DFT results

According to rVV10, In4AlP5 [Imm2] (-2.4% biaxial strain in the (100) plane) has a mean electron mass of 0.08 electron masses.
According to DFT-r2SCAN, RbVBr3 [P63/mmc] has a mean electron mass of 1.78 electron masses.
According to PW91, a sheet of WMoSe4 has a mean electron mass of 0.46 electron masses.
According to PBE+D3(BJ), monoclinic Hf1 S4 Zr1 [C2/m] (-0.5% (100) biaxial strain) (remark: doubtful) has a mean electron mass of 0.54 electron masses.
According to DFT-PBE, gamma-Bi2Sn2O7 (ε_[001] = -2%, uniaxial) has a mean electron mass of 0.39 electron masses.
At the DFT-r2SCAN level, PbZrO2Se [P4/mmm] (at 3 GPa) shows a mean electron mass of 0.15 electron masses.
At the DFT-r2SCAN level, orthorhombic Ba1 O6 Sr1 Ti1 Zr1 [Pmm2] (remark: doubtful) shows a mean electron mass of 2.08 electron masses.
At the DFT-PBE level, rhombohedral Ge1 Hf1 O6 Zn2 [R3] shows a mean electron mass of 0.30 electron masses.
At the DFT-PBEsol level, tetragonal Ba2 O6 Ti1 Zr1 [P4/mmm] (ε_[001] = +3%, uniaxial) (remark: doubtful) shows a mean electron mass of 0.64 electron masses.
According to LAK, 2H-ScCuO2 [P63/mmc] (at p = 3 GPa) has a mean electron mass of 1.05 electron masses.
At the PBE+D3(BJ) level, monoclinic Hf2 S3 Se1 [Cm] (remark: doubtful: the gap is so narrow that the bands may be inverted) shows a mean electron mass of 1.96 electron masses.
At the LAK level, tetragonal Ca2 O6 Sn1 Ti1 [P4/mmm] (remark: doubtful) shows a mean electron mass of 0.70 electron masses.
According to DFT-r2SCAN, Al3PAsSb [P3m1] has a mean electron mass of 0.34 electron masses.
At the PBE+D3(BJ) level, monoclinic As2 O7 Zn2 [C2/m] shows a mean electron mass of 0.29 electron masses.
According to DFT-r2SCAN, tetragonal Cu1 Hf1 N2 Na1 [P-4m2] has a mean electron mass of 0.30 electron masses.
According to DFT-PBEsol, orthorhombic Ge1 Hf1 O8 Sn2 [Pmmm] has a mean electron mass of 0.24 electron masses.
At the DFT-PBE level, cubic O3 Sr1 Zr1 [Pm-3m] (using the SrTiO3 cell parameters) shows a mean electron mass of 0.45 electron masses.
According to DFT-PBEsol, a two-dimensional (2D) nanosheet of Al1 Cl3 (under an in-plane biaxial strain of +1%) (remark: doubtful) has a mean electron mass of 1.52 electron masses.
At the DFT-PBEsol level, trigonal Al1 B3 N4 [P3m1] shows a mean electron mass of 0.70 electron masses.
At the r2SCAN+rVV10 level, Mo3WTe8 [Imm2] (remark: doubtful) shows a mean electron mass of 0.50 electron masses.
According to DFT-PBE, hexagonal Mo1 S2 Se2 W1 [P-6m2] (uniaxially strained by +1% along [1-100], zero transverse strain) has a mean electron mass of 0.62 electron masses.
According to DFT (LDA), YSc2Al3N6 [C2/m] (-1% biaxial strain in the (001) plane) has a mean electron mass of 0.34 electron masses.
At the LDA+SOC level, orthorhombic Ge2 N2 O1 [Cmc21] shows a mean electron mass of 0.32 electron masses.
At the r2SCAN+D3(BJ) level, a two-dimensional (2D) nanosheet of Al2 S1 Se1 (remark: doubtful) shows a mean electron mass of 0.56 electron masses.